When Zr5AsPTe4 (#160) (under biaxial strain of +1% in the (0001) plane) is calculated with PBE+D3(BJ), the V/N is 23 Å³/atom.
When Ag2BiPO6 (R3) is calculated with LDA, the V/N is 12 Å³/atom.
We ran r²SCAN on V2LaLiO7 (#119) and found that its a is 3.670 angstrom, its cell parameter along the c axis is 19.16 angstrom, its D_calc is 4.630 g/cc, its average nearest-neighbor distance is 1.906 angstrom, its shortest center-to-vertex distance in the La coordination polyhedron is 2.595 angstrom and its maximum first-shell bond length around lanthanum is 2.673 angstrom.
When PtVS2Se2 (#164) (under biaxial strain of -1.6% in the (0001) plane) is calculated with PBE+D3(BJ), the a is 3.458 angstrom, the cell parameter along the c axis is 21.49 angstrom, the D_calc is 6.985 g/cc, the average nearest-neighbor distance is 2.429 angstrom, the shortest center-to-vertex distance in the V coordination polyhedron is 2.399 angstrom and the maximum first-shell bond length around vanadium is 2.503 angstrom.